Relaxed structures from a DFT study of interstitial O near the interface of amorphous SiO2 on amorphous InGaZnO4 (model 2)

They can include metastable forms and reference structures, such as a clean host or a free molecule. Learned potentials proposed many of the starting structures, and made any amorphous part.

A periodic cell (Ga20In20O151Si35Zn20, charge +2, net moment 2 μB), relaxed in HSE06:
246
Lattice="11 0 0 0 11 0 0 0 26.7144" pbc="T T T"
In 0.01 9.056 0.11
O 3.491 9.093 0.146
O 6.966 1.53 0.235
Zn 9.021 1.171 0.265
In 8.506 5.971 0.287
O 7.301 4.058 0.495
Zn 10.665 3.556 0.662
O 6.692 6.925 0.738
O 6.844 9.523 0.791
Zn 5.859 0.181 0.932
O 9.737 10.538 1.038
Zn 2.668 7.593 1.24
Ga 2.517 10.565 1.165
O 9.675 7.77 1.258
Zn 2.324 2.588 1.748
O 3.961 6.281 1.725
O 4.217 0.063 1.811
O 9.486 2.412 1.812
O 1.422 9.205 1.844
O 0.963 4.07 2.059
O 9.113 5.328 2.188
In 8.442 9.241 2.246
O 1.621 0.886 2.284
Zn 10.536 0.753 2.497
Zn 10.692 6.627 2.465
In 7.88 3.47 2.595
In 5.723 6.655 2.617
O 1.499 6.873 2.949
O 3.498 3.369 2.993
In 2.832 5.284 3.211
O 6.591 2.047 3.38
O 7.481 7.651 3.435
Ga 4.548 10.293 3.48
O 8.89 10.803 3.562
O 6.763 5.085 3.655
Ga 1.645 8.608 3.681
O 3.533 8.791 3.744
O 6.355 10.178 3.704
In 0.058 3.602 3.852
Ga 8.497 5.98 3.92
Zn 4.788 2.43 4.024
O 10.989 1.62 4.314
Ga 7.326 0.662 4.357
Zn 1.865 0.868 4.377
O 9.152 4.089 4.449
O 4.448 6.273 4.424
O 10.063 6.785 4.462
O 3.912 0.636 4.575
O 0.897 10.015 4.653
O 1.526 4.68 5.072
Zn 6.957 8.693 5.118
Zn 10.025 10.877 5.19
Ga 5.73 5.157 5.348
Ga 3.742 7.734 5.469
O 8.642 1.423 5.596
O 4.571 3.66 5.612
O 1.816 7.795 5.562
O 5.104 9.016 5.953
Ga 2.756 3.662 6.121
O 6.683 6.75 6.09
O 8.426 9.599 6.092
O 6.38 0.947 6.195
O 2.232 1.884 6.16
In 0.254 6.368 6.165
O 7.054 4.249 6.411
In 4.449 0.004 6.521
In 9.075 3.361 6.479
Ga 1.128 9.501 6.508
O 10.989 10.987 6.934
O 4.016 6.69 7.024
O 9.547 5.386 7.085
O 2.753 9.902 7.242
Zn 6.202 2.723 7.287
Ga 7.747 5.839 7.321
Zn 7.928 0.384 7.394
Ga 0.861 1.526 7.394
O 10.883 3.073 7.478
Zn 5.605 7.745 7.503
O 10.905 8.335 7.456
Ga 9.088 8.835 7.617
O 2.818 4.139 7.881
O 8.089 2.271 8.11
O 1.094 6.103 8.19
Ga 2.998 5.987 8.36
O 8.186 7.424 8.351
O 4.495 0.639 8.517
Zn 0.173 4.472 8.827
O 8.402 10.114 8.799
Zn 3.367 2.534 8.85
O 1.701 1.457 9.03
O 5.431 3.075 9.002
O 7.208 5.253 9.043
O 5.451 8.797 9.019
Ga 0.681 7.82 9.25
In 3.566 9.726 9.163
O 2.595 7.758 9.529
Ga 8.637 2.683 9.826
O 4.203 5.778 9.787
Ga 8.724 6.163 9.815
Ga 5.68 4.664 9.914
O 0.505 9.571 10.046
O 10.001 1.491 10.126
Zn 9.82 10.553 10.094
O 9.492 4.373 10.161
O 10.318 7.076 10.207
In 5.299 1.365 10.415
In 6.998 8.914 10.353
Ga 0.733 1.959 10.489
O 3.7 2.642 10.819
O 1.052 3.805 10.763
O 3.484 10.592 11.023
O 7.373 2.13 11.085
Ga 3.716 7.077 11.128
O 7.883 7.097 11.178
O 6.08 10.64 11.276
O 8.689 9.708 11.54
Ga 2.745 3.911 11.641
O 5.944 4.738 11.732
In 1.578 10.104 11.734
O 5.328 7.879 11.83
Zn 10.565 4.641 11.936
O 0.939 1.101 12.076
O 3.01 5.673 12.211
In 9.649 7.926 12.255
O 2.732 8.263 12.259
In 7.574 0.366 12.474
Zn 6.945 3.378 12.666
In 4.386 9.644 12.729
O 10.802 6.301 12.796
In 6.694 6.397 12.778
Zn 1.469 7.063 13.177
O 0.323 9.04 13.274
O 2.571 3.428 13.402
O 6.162 1.839 13.468
O 8.094 4.709 13.544
O 10.35 3.445 13.602
O 8.958 0.661 13.847
O 8.168 7.547 13.826
O 2.441 10.479 13.767
In 0.96 2.089 13.875
O 5.611 10.48 14.127
In 3.449 5.074 14.255
O 5.263 6.22 14.383
Si 1.141 9.846 14.461
Si 9.185 4.067 14.583
Si 5.604 0.982 14.736
O 0.164 0.056 14.957
O 2.179 6.513 15.062
Si 9.527 10.934 15.135
O 4.156 1.514 15.238
O 9.013 9.431 15.329
O 8.329 2.977 15.42
Si 8.17 8.07 15.357
O 4.033 8.237 15.602
O 1.645 2.443 15.709
Si 5.297 7.229 15.688
O 1.445 8.918 15.734
O 9.861 4.982 15.759
O 6.6 8.139 15.772
O 6.604 1.109 16.011
Si 2.53 7.774 16.04
Si 3.161 2.399 16.133
O 3.865 3.974 16.127
O 9.186 0.726 16.487
Si 7.99 1.802 16.467
O 8.826 7.178 16.508
O 5.088 6.206 16.924
Si 9.39 5.794 17.085
Si 4.644 4.732 17.395
O 2.548 7.531 17.619
O 3.152 1.972 17.676
O 5.91 3.868 17.803
O 8.249 5.003 17.912
O 7.951 2.36 17.976
O 10.533 6.161 18.169
O 0.746 0.791 18.422
Si 7.381 3.771 18.469
O 3.63 4.825 18.621
Si 2.015 1.779 18.797
Si 2.573 7.928 19.184
O 1.378 3.178 19.296
O 9.864 9.796 19.279
O 2.989 9.457 19.468
Si 10.861 0.065 19.579
Si 10.85 6.557 19.71
O 1.126 7.533 19.76
O 2.893 1.085 19.969
O 3.645 7.043 19.987
O 7.309 3.766 20.079
Si 3.775 5.454 20.111
O 9.938 1.144 20.384
O 0.11 5.165 20.524
O 9.694 7.441 20.455
Si 2.562 10.611 20.528
Si 9.296 9.007 20.613
O 0.965 10.515 20.642
Si 1.246 4.01 20.672
O 5.231 5.218 20.694
O 2.643 4.758 21.014
O 7.705 9.062 20.99
Si 6.472 4.424 21.281
Si 9.415 0.595 21.818
O 0.98 2.931 21.849
O 7.795 0.552 21.942
O 9.823 9.98 21.864
O 7.418 5.529 21.997
O 3.2 10.505 21.983
Si 7.245 10.034 22.232
O 5.931 3.327 22.318
O 5.658 9.91 22.333
O 10.059 1.513 22.976
Si 4.408 10.658 23.014
Si 0.455 2.298 23.222
Si 8.327 5.944 23.208
O 8.863 7.436 23.308
O 4.892 1.156 23.361
O 9.572 4.981 23.422
Si 5.324 2.671 23.641
O 7.816 9.711 23.738
O 1.395 1.287 24.091
O 3.969 3.391 24.22
O 0.395 3.504 24.293
O 0.868 6.043 24.322
Si 8.859 8.667 24.382
O 3.908 9.991 24.393
Si 10.728 4.923 24.539
O 6.131 5.625 24.568
O 7.442 5.644 24.672
O 6.471 2.842 24.792
O 3.139 7.435 24.776
O 10.257 9.162 24.919
Si 2.024 6.431 25.391
O 5.524 8.311 25.45
Si 3.952 8.717 25.366
Si 1.219 1.348 25.711
Si 3.484 3.598 25.743
O 8.097 8.002 25.706
O 2.754 5.031 25.894
O 10.098 4.968 26.054
O 10.796 1.886 26.266
O 2.396 2.443 26.306
O 1.53 10.893 26.335
Si 6.384 2.986 26.409
Si 6.699 8.249 26.509
O 1.285 7.19 26.612
O 4.782 3.283 26.703

A periodic cell (Ga20In20O150Si35Zn20), relaxed in r2SCAN:
245
Lattice="11 0 0 0 11 0 0 0 26.7144" pbc="T T T"
O 3.51 9.078 0.117
In 10.989 9.11 0.179
In 8.624 6.044 0.397
O 7.374 4.121 0.548
Zn 10.84 3.779 0.585
O 7.042 1.629 0.719
O 6.905 9.422 0.663
O 6.677 6.775 0.772
O 9.943 10.732 0.941
Zn 6.022 0.138 0.978
Ga 2.662 10.649 1.13
Zn 2.611 7.63 1.183
O 9.626 7.883 1.287
In 5.444 5.16 1.575
Zn 2.615 2.738 1.671
O 3.787 6.311 1.729
O 1.474 9.345 1.792
O 4.373 10.947 1.81
O 9.826 2.614 1.883
O 1.226 4.168 2.03
O 1.858 1.049 2.179
O 9.333 5.327 2.193
Zn 10.657 0.825 2.432
In 8.321 9.257 2.368
In 7.949 3.21 2.564
O 4.042 3.621 2.634
Zn 10.601 6.814 2.631
O 1.43 7.002 2.905
In 2.754 5.35 3.25
O 6.686 4.949 3.424
O 6.657 1.963 3.538
O 7.703 7.621 3.526
Ga 4.639 10.184 3.486
O 8.984 10.868 3.491
In 10.972 3.627 3.629
Ga 1.659 8.694 3.638
O 6.463 10.113 3.68
Ga 8.409 5.913 3.826
O 3.51 8.78 3.782
Zn 4.826 2.374 3.937
O 0.205 1.673 4.229
Zn 1.974 0.874 4.27
O 9.072 4.019 4.394
O 3.934 0.616 4.463
Ga 7.392 0.584 4.515
O 10.031 6.624 4.545
O 4.223 6.12 4.584
O 0.937 10.072 4.633
O 1.528 4.583 5.012
Zn 10.157 0.13 5.11
Ga 5.69 5.098 5.142
Zn 6.905 8.527 5.068
O 4.556 3.538 5.54
Ga 3.697 7.686 5.473
O 1.742 7.785 5.566
O 8.681 1.279 5.703
O 5.055 8.998 5.926
Ga 2.762 3.593 6.083
O 6.597 6.669 6.062
O 8.25 9.545 6.096
In 0.252 6.301 6.161
O 6.202 0.891 6.259
O 2.357 1.769 6.268
O 6.999 4.194 6.314
In 9.012 3.219 6.387
In 4.312 0.032 6.497
Ga 1.079 9.451 6.474
O 10.977 10.938 6.947
Zn 6.097 2.68 7.184
O 9.496 5.263 7.181
O 3.9 6.841 7.167
Zn 7.863 0.363 7.32
Ga 7.659 5.735 7.277
O 2.683 9.874 7.261
Ga 0.877 1.462 7.396
O 10.86 2.987 7.418
Zn 5.596 7.761 7.458
O 10.838 8.294 7.476
Ga 9.013 8.801 7.546
O 2.821 4.103 7.839
O 7.999 2.272 8.124
O 1.032 6.053 8.215
O 8.131 7.374 8.324
Ga 2.939 5.917 8.37
O 4.39 0.578 8.582
Zn 10.895 4.488 8.641
Zn 3.312 2.487 8.835
O 8.36 10.084 8.793
O 5.367 3.031 8.958
O 7.114 5.22 9.043
O 1.639 1.43 9.084
O 5.407 8.713 9.056
Ga 0.611 7.782 9.242
In 3.523 9.655 9.156
O 2.512 7.728 9.624
Ga 8.557 2.68 9.797
Ga 8.64 6.149 9.778
Ga 5.588 4.602 9.9
O 4.064 5.669 9.866
Zn 9.815 10.552 10.005
O 0.448 9.53 10.07
O 9.909 1.484 10.192
O 9.431 4.363 10.165
O 10.266 7.025 10.239
In 7.032 8.936 10.262
In 5.254 1.307 10.38
Ga 0.652 1.961 10.511
O 3.678 2.62 10.834
O 1.002 3.764 10.888
O 7.312 2.129 11.096
O 3.45 10.539 11.053
Ga 3.614 7.042 11.154
O 7.825 7.094 11.17
O 6.065 10.593 11.312
O 8.706 9.711 11.529
Ga 2.716 3.873 11.662
O 5.873 4.699 11.742
In 1.537 10.064 11.752
Zn 10.536 4.656 11.9
O 5.231 7.806 11.875
O 0.863 1.051 12.092
In 9.608 7.904 12.226
O 2.901 5.646 12.276
O 2.664 8.23 12.348
In 7.629 0.384 12.401
Zn 6.877 3.352 12.671
In 4.387 9.616 12.72
In 6.616 6.382 12.752
O 10.71 6.262 12.882
Zn 1.395 7.018 13.191
O 0.254 9.007 13.33
O 2.59 3.348 13.443
O 6.177 1.782 13.498
O 10.313 3.437 13.646
O 8.017 4.686 13.595
O 8.088 7.534 13.829
O 2.387 10.47 13.824
O 8.918 0.671 13.89
In 0.923 2.054 13.871
O 5.554 10.409 14.207
In 3.389 5.039 14.278
O 5.198 6.183 14.432
Si 1.094 9.809 14.499
Si 9.139 4.052 14.605
Si 5.59 0.928 14.749
O 0.117 0.013 15.024
O 4.135 1.482 15.224
O 2.1 6.439 15.16
Si 9.482 10.911 15.159
Si 8.079 8.06 15.35
O 8.926 9.419 15.364
O 8.298 2.975 15.49
O 1.593 2.399 15.74
Si 5.229 7.181 15.736
O 3.954 8.176 15.737
O 9.81 4.976 15.811
O 6.519 8.114 15.81
O 1.381 8.876 15.791
O 6.562 1.089 16.06
Si 3.122 2.326 16.125
Si 2.439 7.712 16.115
O 3.821 3.906 16.182
O 9.148 0.692 16.531
Si 7.957 1.774 16.502
O 8.726 7.17 16.529
O 5.06 6.146 16.988
Si 9.295 5.797 17.102
Si 4.622 4.658 17.423
O 3.124 1.793 17.65
O 2.407 7.473 17.719
O 5.892 3.798 17.845
O 7.946 2.32 18.031
O 8.206 4.986 17.985
O 10.394 6.257 18.243
O 0.724 0.586 18.482
Si 7.357 3.722 18.521
O 3.634 4.72 18.68
Si 1.996 1.617 18.776
O 1.358 3.046 19.211
Si 2.522 7.836 19.284
O 9.932 9.523 19.484
O 2.974 9.346 19.612
Si 10.877 10.892 19.684
Si 10.843 6.425 19.765
O 1.057 7.45 19.918
O 2.872 0.982 19.989
O 3.601 6.923 20.047
O 7.297 3.731 20.136
Si 3.757 5.33 20.174
O 9.933 0.967 20.459
O 0.042 4.986 20.457
Si 1.221 3.845 20.607
Si 2.567 10.54 20.647
O 0.973 10.402 20.769
O 5.164 5.057 20.854
O 9.662 7.186 20.859
Si 9.315 8.937 20.878
O 2.558 4.659 21.005
O 7.722 9.022 21.135
Si 6.565 4.481 21.366
O 0.937 2.762 21.739
O 7.486 5.795 21.715
Si 9.508 0.532 21.976
O 7.892 0.529 22.084
O 9.881 9.9 22.068
O 3.157 10.505 22.12
O 5.63 10.104 22.214
Si 8.86 6.351 22.286
Si 7.208 10.067 22.338
O 6.32 3.518 22.619
Si 4.435 10.825 23.043
O 10.231 1.408 23.096
O 9.6 5.18 23.061
O 4.818 1.381 23.181
Si 0.543 2.362 23.25
O 8.921 7.621 23.206
Si 5.372 2.8 23.744
O 7.622 9.655 23.854
O 1.694 1.577 24.057
O 0.345 3.714 24.073
O 4.078 3.727 24.068
O 0.663 6.366 24.085
Si 10.645 5.119 24.336
Si 8.744 8.651 24.468
O 4.199 10.141 24.472
O 2.978 7.73 24.563
O 10.074 9.269 25.023
O 6.21 2.582 25.087
Si 1.849 6.715 25.16
Si 3.973 8.783 25.337
O 5.444 8.088 25.446
O 2.463 5.256 25.524
O 8.736 2.514 25.609
Si 3.6 4.1 25.593
O 7.99 7.724 25.607
Si 1.724 1.613 25.701
O 10.075 5.146 25.863
O 1.996 0.123 26.193
O 2.882 2.707 26.223
O 0.369 2.185 26.323
Si 7.311 2.741 26.284
O 4.829 4.462 26.477
O 1.193 7.383 26.474
Si 6.626 8.067 26.526
Zn 9.628 1.215 26.574

A periodic cell (Ga40In40O301Si70Zn40, charge +1, net moment 1 μB), relaxed in HSE06:
491
Lattice="11 11 0 -11 11 0 0 0 26.7144" pbc="T T T"
In -2.669 5.713 0.059
In -0.009 9.049 0.09
O -7.491 9.059 0.139
O 3.531 9.066 0.12
O 6.963 12.411 0.126
In 0.03 20.04 0.092
Zn 9.035 12.135 0.224
Zn -1.977 12.175 0.245
O -4.019 12.518 0.228
In -2.467 16.949 0.301
O -3.77 3.904 0.529
O -3.684 15.045 0.492
Zn -0.303 3.522 0.639
Zn -0.301 14.533 0.642
O 6.703 6.876 0.716
O -4.286 6.909 0.75
O 6.871 9.465 0.813
O -4.173 9.493 0.896
Zn 5.883 11.117 0.936
O 9.753 10.506 0.993
O -1.245 10.574 0.997
Zn -5.091 11.173 0.986
Ga -8.45 10.536 1.12
Ga 2.549 10.54 1.113
Zn 2.677 7.577 1.229
Zn 2.679 18.571 1.244
O -1.306 18.749 1.253
O -1.227 7.877 1.362
O 3.983 6.272 1.713
Zn 2.338 13.586 1.742
O 3.968 17.258 1.719
O -1.508 2.378 1.752
Zn 2.331 2.575 1.751
O 1.469 9.187 1.81
O -6.76 11.032 1.801
O 4.246 11.01 1.797
O -1.493 13.425 1.788
O 1.44 20.181 1.817
O 0.979 4.072 2.045
O 0.984 15.084 2.033
O -1.951 5.336 2.058
O -9.363 11.855 2.169
O 1.65 11.868 2.166
O -1.873 16.318 2.196
In 8.481 9.24 2.27
In -2.499 9.253 2.281
Zn -0.287 6.556 2.351
Zn -0.435 0.75 2.453
Zn -0.43 11.749 2.451
Zn -0.292 17.613 2.467
In -3.1 3.431 2.594
In -5.265 6.662 2.601
In 5.734 6.651 2.617
In -3.102 14.443 2.609
O 1.506 6.846 2.934
O -7.476 14.362 2.97
O 3.518 14.358 2.98
O 1.509 17.862 2.958
In 2.856 5.276 3.205
In 2.859 16.274 3.222
O 7.481 7.638 3.431
O -4.394 13.036 3.396
O 6.606 13.02 3.386
O -3.532 7.651 3.454
Ga -6.432 10.286 3.486
Ga 4.569 10.27 3.484
O -2.07 10.835 3.544
O 8.941 10.81 3.531
O -4.243 5.078 3.641
Ga 1.645 8.599 3.638
O -7.454 8.777 3.72
O 3.543 8.765 3.725
O 6.377 10.191 3.736
O -4.234 16.075 3.659
Ga 1.659 19.615 3.662
Ga -2.508 5.989 3.806
O -4.635 10.214 3.769
In 0.073 14.627 3.836
In 0.087 3.636 3.857
Ga -2.509 16.968 3.917
Zn -6.198 13.416 4.034
Zn 4.809 13.413 4.026
O 0.152 1.655 4.23
O 0.158 12.653 4.227
Zn -9.086 11.848 4.303
Zn 1.919 11.838 4.286
O -1.853 4.058 4.374
O 4.452 6.271 4.424
O -0.921 6.697 4.407
Ga -3.638 11.685 4.443
Ga 7.358 11.674 4.431
O -1.844 15.073 4.436
O 4.445 17.279 4.425
O -7.133 11.638 4.521
O 3.874 11.63 4.511
O -0.942 17.764 4.465
O 0.928 10.019 4.615
O 0.929 21.026 4.63
O 1.551 4.671 5.085
Zn -4.109 8.692 5.119
Zn 6.898 8.692 5.117
O 1.541 15.669 5.081
Zn -0.914 11.111 5.154
Zn 10.087 11.102 5.154
Ga 5.739 16.153 5.331
Ga -5.272 16.151 5.353
Ga -7.275 7.729 5.473
Ga 3.722 7.729 5.463
O 1.796 7.79 5.541
O 8.627 12.345 5.642
O -6.442 14.673 5.595
O 4.562 14.676 5.588
O 1.799 18.799 5.552
O -2.371 12.355 5.66
O -5.962 9.02 5.971
O 5.047 9.018 5.961
Ga 2.766 3.647 6.146
In 0.245 6.368 6.117
O -4.36 6.725 6.131
O 6.668 6.729 6.116
O -2.682 9.574 6.102
O 8.325 9.569 6.099
Ga 2.768 14.644 6.137
In 0.255 17.37 6.149
O 6.18 11.962 6.239
O -4.821 11.971 6.255
O -8.671 12.843 6.261
O 2.34 12.838 6.259
In -1.987 3.249 6.391
O -3.953 4.224 6.402
In -1.976 14.247 6.431
O -3.959 15.231 6.422
Ga 1.103 9.5 6.463
In -6.67 11.064 6.533
In 4.325 11.068 6.526
Ga 1.101 20.505 6.48
O 0.01 10.993 6.918
O 0 21.992 6.925
O 3.977 6.69 7.033
O 3.961 17.699 7.046
O -1.453 5.318 7.084
O -1.447 16.32 7.106
Ga -3.264 5.794 7.318
O -8.293 9.897 7.273
O 2.711 9.886 7.259
Zn -3.133 11.391 7.297
Zn 7.868 11.393 7.293
Zn -4.835 13.692 7.294
Zn 6.162 13.693 7.278
Ga -3.259 16.797 7.332
Ga 0.878 1.517 7.41
O -0.14 3.037 7.379
O -0.127 8.34 7.432
Ga 0.891 12.513 7.412
O -0.127 14.034 7.408
O -0.123 19.341 7.45
Zn -5.434 7.746 7.501
Zn 5.572 7.752 7.492
Ga -1.949 8.839 7.578
Ga -1.948 19.841 7.583
O 2.815 4.141 7.9
O 2.81 15.138 7.892
O -2.951 13.281 8.148
O 8.045 13.28 8.13
O 1.052 6.108 8.162
O 1.055 17.109 8.185
O -2.791 7.397 8.334
O -2.791 18.401 8.345
Ga 2.96 5.979 8.367
Ga 2.959 16.971 8.374
Zn -0.071 4.542 8.612
O -6.59 11.63 8.596
O 4.416 11.623 8.589
Zn -0.047 15.532 8.646
O -2.625 10.12 8.784
O 8.371 10.122 8.784
Zn -7.676 13.531 8.885
Zn 3.328 13.533 8.881
O -5.598 14.08 9.018
O 5.4 14.077 9.005
O -3.831 5.269 9.058
O -5.576 8.759 9.052
O 5.426 8.752 9.051
O -9.358 12.483 9.081
O 1.654 12.474 9.085
O -3.823 16.27 9.071
Ga 0.646 7.827 9.223
In -7.452 9.714 9.182
In 3.548 9.709 9.172
Ga 0.648 18.832 9.244
O 2.556 7.747 9.534
O 2.557 18.754 9.555
Ga -2.407 2.703 9.814
O 4.162 5.775 9.811
Ga -2.315 6.195 9.816
Ga -2.396 13.704 9.829
O 4.148 16.763 9.821
Ga -2.308 17.196 9.828
Ga -5.356 15.667 9.925
Ga 5.64 15.663 9.917
O 0.488 9.579 10.036
Zn -1.18 10.579 10.032
Zn 9.812 10.58 10.039
O -1.525 4.397 10.127
O -1.517 15.398 10.142
O 0.482 20.582 10.051
O -1.05 1.515 10.174
O -0.7 7.089 10.221
O -1.039 12.514 10.185
O -0.696 18.088 10.237
In -3.974 8.978 10.296
In 7.022 8.976 10.304
In -5.721 12.364 10.415
In 5.279 12.359 10.409
Ga 0.677 1.995 10.532
Ga 0.691 12.994 10.535
O 1.032 3.792 10.893
O -7.304 13.646 10.859
O 3.703 13.65 10.856
O 1.043 14.797 10.886
Ga 3.679 7.074 11.141
O -7.537 10.565 11.062
O 3.47 10.563 11.051
O -3.646 13.164 11.109
O 7.347 13.16 11.103
Ga 3.668 18.075 11.149
O -3.151 7.148 11.172
O -3.146 18.148 11.183
O 6.082 10.649 11.293
O -4.915 10.65 11.284
O -2.295 9.744 11.524
O 8.701 9.746 11.531
Ga 2.729 3.894 11.689
In 1.554 10.106 11.733
Ga 2.741 14.902 11.689
O -5.079 15.76 11.75
O 5.922 15.758 11.74
In -9.453 10.108 11.75
Zn -0.437 4.672 11.917
O -5.734 7.866 11.876
O 5.273 7.87 11.88
Zn -0.424 15.679 11.922
O 0.9 1.095 12.107
O 0.925 12.098 12.11
O 2.983 5.668 12.243
In -1.369 7.954 12.241
O 2.679 8.253 12.265
O 2.98 16.673 12.256
In -1.37 18.957 12.256
O 2.675 19.257 12.287
In -3.392 11.406 12.433
In 7.602 11.406 12.446
In -6.638 9.634 12.748
In 4.368 9.642 12.749
Zn -4.089 14.397 12.684
Zn 6.907 14.396 12.679
O -0.251 6.316 12.824
In -4.337 6.429 12.766
O -0.25 17.318 12.84
In -4.335 17.431 12.774
Zn 1.435 7.048 13.171
Zn 1.434 18.052 13.198
O 0.293 9.06 13.285
O 0.281 20.058 13.305
O 2.597 3.414 13.46
O -4.828 12.828 13.479
O 6.178 12.834 13.492
O 2.613 14.416 13.46
O -0.676 3.451 13.613
O -2.937 4.722 13.564
O -0.66 14.456 13.614
O -2.928 15.726 13.562
O -2.859 7.574 13.823
O -8.587 10.483 13.797
O 2.437 10.467 13.786
O -2.864 18.584 13.838
In 0.941 2.108 13.885
O -2.05 11.673 13.858
O 8.93 11.661 13.886
In 0.959 13.112 13.889
O -5.433 10.469 14.159
O 5.573 10.478 14.17
In 3.451 5.09 14.265
In 3.456 16.091 14.28
O -5.731 6.222 14.415
O 5.265 6.219 14.417
Si 1.128 9.848 14.467
Si 1.113 20.853 14.486
Si -1.837 4.077 14.59
Si -1.828 15.076 14.584
Si -5.403 11.974 14.739
Si 5.601 11.984 14.754
O -10.861 11.055 15.007
O 0.162 11.062 14.977
O 2.156 6.508 15.068
Si -1.475 10.943 15.138
O 2.166 17.509 15.093
Si 9.503 10.945 15.175
O -6.843 12.532 15.237
O 4.156 12.539 15.243
O -1.998 9.445 15.34
Si -2.841 8.083 15.355
O 8.983 9.446 15.39
O -2.687 13.988 15.428
Si -2.855 19.083 15.375
O -2.691 2.999 15.45
O -6.976 8.237 15.62
O 4.011 8.232 15.62
O 1.626 2.428 15.731
Si -5.705 7.237 15.711
Si 5.281 7.233 15.713
O 1.421 8.913 15.743
O 1.639 13.454 15.736
O -1.144 4.989 15.761
O 6.58 8.145 15.814
O -4.405 8.15 15.799
O -1.145 15.979 15.769
O 1.429 19.915 15.755
Si 2.504 7.767 16.043
O -4.402 12.102 16.018
O 6.587 12.128 16.045
O 3.845 3.983 16.142
Si -7.849 13.402 16.126
Si 3.162 13.416 16.141
Si 2.52 18.777 16.057
O 3.867 14.991 16.164
O -2.169 7.19 16.499
O -1.815 11.737 16.491
O 9.164 11.75 16.524
Si -3.018 12.803 16.464
Si 7.97 12.83 16.503
O -2.193 18.171 16.512
O -5.911 6.223 16.955
O 5.064 6.215 16.955
Si -1.608 5.808 17.081
Si -1.612 16.796 17.088
Si 4.638 4.729 17.402
Si 4.647 15.748 17.43
O 2.52 7.503 17.619
O 2.552 18.535 17.637
O -7.835 12.959 17.668
O 3.169 12.967 17.68
O -5.079 14.873 17.772
O -2.75 5.03 17.918
O 5.913 14.895 17.857
O -2.739 16.003 17.935
O -3.052 13.357 17.977
O 7.94 13.393 18.014
O -0.454 6.17 18.156
O -0.461 17.172 18.163
O 0.761 0.777 18.424
O 0.753 11.795 18.414
Si -3.611 3.813 18.518
Si -3.621 14.769 18.462
O 3.65 4.793 18.649
O 3.64 15.847 18.661
Si -8.974 12.774 18.787
Si 2.027 12.773 18.794
Si 2.567 7.904 19.182
Si 2.577 18.932 19.201
O 1.389 3.177 19.269
O -1.132 9.79 19.254
O 1.408 14.18 19.291
O -1.107 20.777 19.278
O 2.986 9.438 19.442
O -8.007 9.464 19.475
Si -0.139 11.059 19.561
Si 10.877 11.056 19.584
Si -0.154 6.542 19.709
Si -0.141 17.555 19.707
O 1.134 7.505 19.781
O 1.124 18.544 19.768
O 3.655 7.028 19.977
O -8.093 12.091 19.965
O 2.901 12.065 19.962
O 3.64 18.056 20.022
O -3.652 3.858 20.126
Si 3.772 5.44 20.132
O -3.719 14.754 20.068
Si 3.8 16.468 20.154
O -1.065 1.129 20.371
O -1.307 7.438 20.428
O -1.059 12.143 20.36
O 0.098 5.138 20.498
Si -8.422 10.622 20.537
Si 2.562 10.588 20.508
O 0.131 16.162 20.51
O -1.303 18.429 20.453
Si -1.701 8.999 20.595
O 0.967 10.501 20.618
Si -1.692 19.998 20.611
Si 1.235 3.991 20.658
O -10.019 10.528 20.659
Si 1.268 15.007 20.671
O -5.783 16.209 20.745
O 5.257 16.259 20.737
O 2.624 4.753 21.018
O -3.288 9.058 20.964
O 7.716 9.058 20.977
O 2.658 15.758 21.039
Si -4.532 15.4 21.292
Si 6.491 15.456 21.363
O 0.98 2.881 21.803
O -1.166 9.983 21.829
Si -1.592 11.591 21.794
Si 9.419 11.589 21.814
O 0.982 13.916 21.827
O 9.832 9.973 21.857
O -3.21 11.54 21.906
O 7.799 11.541 21.932
O -7.768 10.517 21.981
O 3.204 10.454 21.955
O -3.563 16.493 21.989
O -3.644 5.477 22.23
Si -3.731 10.011 22.229
Si 7.255 10.023 22.227
O 5.866 14.262 22.248
O -5.321 9.88 22.327
O 5.668 9.894 22.311
O -5.054 14.282 22.312
O -0.957 12.525 22.945
O -0.934 1.502 22.966
Si -6.561 10.625 23.023
Si 4.403 10.618 22.995
Si 0.475 2.277 23.202
Si 0.45 13.288 23.203
Si -2.664 16.93 23.201
O 4.852 12.12 23.349
O -2.158 18.433 23.277
O -1.394 4.977 23.416
O -2.179 7.393 23.379
O -6.065 12.115 23.394
O -1.398 15.995 23.405
Si -2.748 5.875 23.51
Si 5.297 13.64 23.601
O -3.129 9.725 23.715
O 7.829 9.703 23.73
Si -5.649 13.639 23.651
O -9.589 12.245 24.047
O 1.381 12.263 24.052
O -7.006 14.362 24.206
O 3.951 14.378 24.176
O 0.462 3.487 24.251
O 0.92 6.008 24.296
O 0.407 14.501 24.262
O 0.906 17.03 24.307
Si -2.117 8.651 24.395
O -7.079 9.935 24.377
O 3.911 9.926 24.356
Si -2.133 19.648 24.373
Si -0.241 4.898 24.515
Si -0.246 15.923 24.527
O -4.857 16.614 24.541
O 6.447 13.798 24.742
O -3.547 16.619 24.655
O 3.192 7.372 24.773
O -4.498 13.837 24.789
O 3.203 18.385 24.785
O -3.483 5.624 24.895
O -0.686 9.152 24.868
O -0.723 20.121 24.889
Si 3.983 8.668 25.35
Si 2.048 6.391 25.386
O 5.566 8.3 25.431
Si -6.994 8.678 25.374
Si 2.062 17.405 25.388
O -5.42 8.323 25.478
Si 1.239 1.299 25.673
Si 3.495 3.557 25.73
Si 1.214 12.308 25.679
Si 3.471 14.549 25.706
O -2.881 18.979 25.695
O -2.835 8.159 25.794
O 2.777 4.989 25.896
O 2.767 15.993 25.887
O -0.881 15.961 26.036
O -0.799 4.913 26.056
O -0.182 1.839 26.218
O -0.202 12.874 26.22
O -9.444 10.833 26.272
O 1.551 10.853 26.274
O -8.582 13.392 26.267
O 2.377 13.414 26.257
Si 6.357 13.874 26.361
Si -4.599 13.971 26.411
Si 6.724 8.213 26.511
O 1.315 7.162 26.596
Si -4.249 8.251 26.557
O 1.31 18.167 26.595
O 4.76 14.185 26.655
O -6.202 14.252 26.689
